Simulation summary

| Formula | Space group | Case | Method | Remark | Result | experiment |
|---|---|---|---|---|---|---|
| Cu3Sn4O12 | Im-3 | Ge-for-Sn substitution (GeSn), 12.5% Ge | GGA-PBEsol | - | density of states within about 0.4 eV of the Fermi level 0.323 states/eV per atom; spin polarisation near the Fermi level 33.08 %; net spin moment of the cell 2 μB; largest spin moment on one atom 0.175 μB | - |
| In2GeSiO7 | Cm | - | GGA-PBEsol | - | lattice constant a 6.600 Å; lattice constant b 8.771 Å; lattice constant c 4.848 Å; density 5.352 g/cm³; mean distance to the nearest neighbour 1.764 Å; β of the conventional cell 102.0 ° | - |
| NiB | Cmcm | neutral Ni vacancy, 24-atom cell | GGA-PBEsol | - | mean outward shift of the defect site's first shell of neighbours -0.009 Å; largest shift of a host atom 0.085 Å | - |
| rutile-type WO2 (100) | - | 10.0 Å film | WC | - | work function 5.94 eV | WO2 (P21/c): work function 4.95 eV |
| Sn2ZnO3 (100) | C2/m | 13.3 Å film | r2SCAN meta-GGA | - | mean distance to the nearest neighbour 2.066 Å; distance between the film's outermost nuclei 11.88 Å; shortest distance between two atoms 1.968 Å | - |
| L12 Pd3Au (111) | - | 9.1 Å film | GGA-PBE | doubtful: it includes the strain energy of another functional's geometry | surface energy 1.14 J/m2 | - |
| CdZn3S2O2 | Amm2 | - | SevenNet-l3i5 (machine-learned potential) | - | shear modulus (Hill average) 21.26 GPa; Young's modulus (Hill average) 58.10 GPa; highest zone-centre vibration of the computed cell 494.5 cm⁻¹; energy of mixing from CdZn3O4 and CdZn3S4 in the Amm2 structure 21.42 meV/atom | - |
| NaBiSe2 (11-20) | R3m | 9.8 Å film | r2SCAN+D3(BJ) | - | electron affinity 3.74 eV | - |
| Ge3N4 | I-43d | neutral N vacancy, 28-atom cell | GGA-PBEsol | - | mean outward shift of the defect site's first shell of neighbours -0.093 Å; largest shift of a host atom 0.127 Å | - |
| Cu2CdTiS4 | I-42m | - | GGA-PBEsol | - | elastic constant C33 100.3 GPa; elastic constant C44 20.73 GPa | - |
| MgZnSSe (11-20) | P3m1 | 10.1 Å film | r2SCAN meta-GGA | - | ionization energy 6.28 eV | - |
| CoNiAl2 | - | (110) film, about 8 Å thick, with Fe for the outermost Al | GGA-PBEsol | - | mean distance to the nearest neighbour 2.397 Å; height between the outermost atoms 6.008 Å; distance from a replaced site to the nearest atom of the rest of the film 2.390 Å | - |
| B2 NiAl (110) | Pm-3m | 8.2 Å film | r2SCAN meta-GGA | - | density of states within about 0.2 eV of the Fermi level 0.522 states/eV per atom | - |
| VW2Si6 (001) | Fmmm | 20.4 Å film | SevenNet-0 (machine-learned potential) | - | surface energy 1.31 J/m2 | - |
| NiSnO2Cl2 | Pmm2 | sheet, 2 layers | rev-vdW-DF2 | - | largest spin moment on one atom 1.527 μB | - |
| Ir2Se3 | Pbcn | - | DFT-LDA | doubtful: the gap is so narrow that the bands may be crossed or inverted | calculated smallest direct gap 0.040 eV | - |